We ran GGA-PBEsol on Ti2Cd in I4/mmm (on the lattice of Ti2Zn) and found that its mean density of states in a window of roughly ±0.2 eV centred on E_F is 0.974 states/eV per atom and its mean magnitude of the group velocity on the Fermi surface is 2.667 10⁵ m/s. When TaVC2 in Pmmn is calculated with GAM, the mean density of states in a window of roughly ±0.2 eV centred on E_F is 0.476 states/eV per atom. We ran MS2 on LaPdAuZn in R3m (on the lattice of LaPdCuZn) and found that its mean density of states in a window of roughly ±0.2 eV centred on E_F is 0.482 states/eV per atom and its mean magnitude of the group velocity on the Fermi surface is 5.808 10⁵ m/s. We ran TM on NbIrCo in P63/mmc (at 4 GPa) and found that its mean density of states in a window of roughly ±0.2 eV centred on E_F is 0.758 states/eV per atom. When HfNbCSb in P63mc is calculated with DFT-LDA, the mean density of states in a window of roughly ±0.2 eV centred on E_F is 0.311 states/eV per atom. When Sn2S in P63/mmc is calculated with mBEEF, the mean density of states in a window of roughly ±0.2 eV centred on E_F is 0.367 states/eV per atom. When NbCo4Al in F-43m (+1.5% uniaxial strain along [001]) is calculated with SG4, the mean density of states in a window of roughly ±0.2 eV centred on E_F is 1.233 states/eV per atom, the strain energy E_s is 1.719 meV/atom and the uniaxial tensile stress (negative in compression) is 3.193 GPa. We ran GGA-PBEsol on NbRuIrCo in Pmmm and found that its mean density of states in a window of roughly ±0.2 eV centred on E_F is 0.842 states/eV per atom, its mean magnitude of the group velocity on the Fermi surface is 4.121 10⁵ m/s, its polycrystalline shear modulus in the Voigt-Reuss-Hill approximation is 160.7 GPa, its Young's modulus (Voigt–Reuss–Hill average) is 409.0 GPa, its Poisson's ratio ν_H in the Hill approximation is 0.272 and its aggregate compressional wave velocity V_P is 6.138 km s⁻¹.